According to PBEsol, WNb$_{2}$Al$_{9}$ (space group Fmmm) has an elastic Debye temperature of 565.6 K.
According to MGGAC, AgBO$_{2}$ (space group C2/c) has a hole mass (harmonic mean over directions) of 1.936 m_e.
At the r²SCAN+D3(BJ) level, LaFBr2 (space group P63/mmc) (-1.5% uniaxial strain along [11-20]) shows a lowest optical phonon at the zone centre (negative if imaginary) of 17.15 cm⁻¹.
At the PBEsol level, Sr$_{2}$ScAgF$_{8}$ (space group I4/mmm) shows a formation energy of -3.39 eV/atom.
At the HSE06 level, MgIn$_{2}$Se$_{2}$S$_{2}$ (space group P1) (remark: doubtful: it includes the strain energy of another functional's geometry) shows an energy of mixing from MgIn2Se4 and MgIn2S4 in the I-4 structure of 2.308 meV/atom.
According to PBEsol, Ba$_{3}$MoSe$_{6}$ (space group C2/m) has a lowest optical phonon at the zone centre (negative if imaginary) of -152.7 cm⁻¹.
According to SCAN+rVV10, InHSe (space group P$\bar{1}$) (remark: doubtful: it includes the strain energy of another functional's geometry) has a formation energy of -0.39 eV/atom.
At the HSE06 level, Ba3SrGe2Se8 (space group Pm) shows a calculated band gap of 2.49 eV.